Crystal & Case & Method & Remark & O-N bond length [Å] & Highest harmonic wavenumber of the defect's atoms, with the host held [cm-1] & Bader charge of that O [e] & Bader charge of that N [e] \\
\hline
N_O in amorphous In-Ga oxide (In:Ga = 1:5) & charge +1, as N bonded to an O, with O bonded to Ga at 1.85 Å, Ga at 2.09 Å, and N bonded to Ga at 1.94 Å, Ga at 1.97 Å, Ga at 2.14 Å & r2SCAN & a learned potential made the glass & 1.508 & 852 & -0.90 & -0.90 \\